C2N2O6Se2 [C2/c] | HSE06+D3 | ⟨dNN⟩ (Se site, 2-fold coordination): 1.586 Å